According to GGA-PBEsol, the band of the Si-O stretch of OH bonded to Si (mixed with the motion of the slab's own bonds; the lower in wavenumber of 2 such; 2 modes per cell) at the reacting site after the step O-H* + SiMe2(NMe2)2 → O-SiMe2(NMe2)* + HNMe2 on α-cristobalite SiO2(101) with 4.9 single silanols per nm² (1.6 nm² cell) (remark: not checked against measurements; the product may have lower forms) has an infrared intensity (per cell, field normal to the surface) of 96 km/mol. At the r²SCAN+rVV10 level, the band of the rock of CH3 bonded to C (mixed with the twist of CH2 bonded to C and Zn; the lower in wavenumber of 2 such; 2 modes per cell) at the reacting site before the step O-H* + O-ZnEt* → (O)2Zn* + C2H6 (earlier: ZnEt2 binds at O-H and loses Et as C2H6) on a-InGaZnO4 surface at a coverage of 6.9 OH/nm² (cell area 1.2 nm²) (remark: not checked against measurements; one small patch, and a learned potential made the glass) shows an infrared intensity (per cell, field normal to the surface) of 0.6 km/mol. At the r²SCAN+rVV10 level, the band of the wag of NH2 bonded to Hf and Si (the lower in wavenumber of 2 such; one mode per cell) at the reacting site after the step N-H* + N-Hf(NH2)3* → (N)2Hf(NH2)2* + NH3 (earlier: HfCl4 binds at N-H and loses Cl as HCl, then NH3 replaces the grafted group's Cl with NH2, releasing HCl (three times)) on β-Si3N4(0001) with 6.0 NH2 and 6.0 NH per nm² (1.5 nm² cell) (remark: not checked against measurements; the product may have lower forms; less sure, as it couples to atoms that were held) shows an infrared intensity (per cell, field normal to the surface) of 26 km/mol. According to GGA-PBEsol, the band of the symmetric Si-C stretch of CH3 bonded to Ru and Si (one mode per cell) at the reacting site after the step SiHMe3 → SiMe3* + H* on bare Ru(0001) (1.0 nm² cell) (remark: not checked against measurements; the product may have lower forms) has an infrared intensity (per cell, field normal to the surface) of 0.4 km/mol. At the rev-vdW-DF2 level, the band of the antisymmetric deformation of GeH3 bonded to Si (4 modes per cell) at the reacting site after the step Ge2H6(g) → GeH3* + GeH3* (at two top atoms that face each other across a trough (bare Si and bare Si)) on H-terminated Si(110) (apart from the reaction site) (cell area 1.3 nm²) (remark: not checked against measurements; the product may have lower forms) shows an infrared intensity (per cell, field normal to the surface) of 2.4 km/mol. At the GGA-PBEsol level, the band of the Hf-Cl stretch of Cl bonded to Hf (one mode per cell) at the reacting site after the step MoCl5 → MoCl4* + Cl* on bare monoclinic HfO2(-111) (1.3 nm² cell) (remark: not checked against measurements; the product may have lower forms; less sure, as it couples to atoms that were held) shows an infrared intensity (per cell, field normal to the surface) of 14 km/mol.